DFT results

1. amorphous Al2O3 surface with an OH density of 7.2 nm⁻², reaction [C5HF6O2]* + Mo(CO)6 → [C5HF6O2]Mo(CO)5* + CO at a full inhibitor layer of hexafluoroacetylacetone (enol) (bound by Hhfac + OH* → C5HO2F6* + H2O; 2.7 per nm²), less one molecule per cell,, 1.11 nm² cell, gas at 10 Pa: transition-state theory on HSE06-D3(BJ)//r²SCAN+rVV10 (remark: not checked against measurements; one patch of a glass that a learned potential made; the slab has a lower form; with estimated vibrations) k_B T² d ln k/dT for the reaction from the adsorbed state at 250 °C 1.86 eV, decadic logarithm of the rate coefficient in s⁻¹ for reaction out of the adsorbed state at 250 °C -5.7, log10 of the back-reaction rate constant in s⁻¹ at 250 °C 11.5, log10 of the reactive sticking probability at 250 °C -19.4
2. amorphous SiO2 surface with an OH density of 4.1 nm⁻², reaction O-H* + TaCl5 → O-TaCl4* + HCl at a full inhibitor layer of (dimethylamino)trimethylsilane (bound by SiMe3(NMe2) + H* → SiC3H9* + C2H7N; 2.8 per nm²), less one molecule per cell,, 1.45 nm² cell, gas at 10 Pa: transition-state theory on r²SCAN+rVV10 (remark: not checked against measurements; one patch of a glass that a learned potential made; the slab has a lower form; with estimated vibrations) k_B T² d ln k/dT for the reaction from the adsorbed state at 400 °C 0.85 eV, log10 of the frequency factor for reaction of the adsorbed molecule in s⁻¹ at 400 °C 13.2, decadic logarithm of the rate coefficient in s⁻¹ for reaction out of the adsorbed state at 400 °C 6.9, log10 of the back-reaction rate constant in s⁻¹ at 400 °C 8.4, Arrhenius-form activation energy for release of the gaseous product from the surface at 400 °C 0.35 eV, lg(A/s⁻¹), desorption of the gaseous product, T = 400 °C 14.1
3. β-Si3N4(0001) with 6.0 OH and 6.0 NH per nm², carrying the product of O-H* + MoOF4 → O-MoOF3* + HF, reaction MoOF3* + H2 → MoHOF2* + HF, 1.50 nm² cell, gas at 10 Pa: transition-state theory on HSE06-D3(BJ)//r²SCAN+rVV10 (remark: not checked against measurements; the precursor's own reaction is doubtful; the slab has a lower form) k_B T² d ln k/dT for the reaction from the adsorbed state at 250 °C 1.58 eV, decadic logarithm of the rate coefficient in s⁻¹ for reaction out of the adsorbed state at 250 °C -4.4, log10 of the back-reaction rate constant in s⁻¹ at 250 °C 5.4, Arrhenius-form activation energy for release of the gaseous product from the surface at 250 °C 0.53 eV, base-10 logarithm of the product desorption rate constant in s⁻¹ at 250 °C 11.3, log10 of the reactive sticking probability at 250 °C -17.6
4. amorphous HfO2 surface with an OH density of 6.7 nm⁻², reaction O-H* + Hf(OtBu)4 → O-Hf(OtBu)3* + tBuOH (Hf(OtBu)4 = tetrakis(tert-butoxo)hafnium) at a full inhibitor layer of butylphosphonic acid (bound by BuPO3H2 + OH* → PC4H10O3* + H2O; 3.3 per nm²), less one molecule per cell,, 1.19 nm² cell, gas at 10 Pa: transition-state theory on HSE06-D3(BJ)//r²SCAN+rVV10 (remark: not checked against measurements; a surface atom is drawn up, over an unknown barrier; an unconfirmed saddle; crowded by its periodic images; one patch of a glass that a learned potential made; with estimated vibrations) k_B T² d ln k/dT for the reaction from the adsorbed state at 250 °C 0.89 eV, decadic logarithm of the rate coefficient in s⁻¹ for reaction out of the adsorbed state at 250 °C 3.7